Computed values

Crystal & Case & Theory & Remark & Energy of the initial state relative to the neutral passivated site alone and H2S in the gas [eV] \\
\hline
Si dangling bond (Ge, O, Si back bonds) near the interface in HfO₂/SiO₂/Si₀.₇₅Ge₀.₂₅(001) strained to match Si & 0.6 Å into the Si0.75Ge0.25 from interface 1, the upper (001) face of Si0.75Ge0.25 against SiO2, total charge 0, reaction: Si-H + H2S → Si-SH + H2 & HISS & one path at one site in one model; the molecule starts bonded to another atom; an end point may not be fully relaxed; the reactants have a lower arrangement; not checked against measurements & -0.84 \\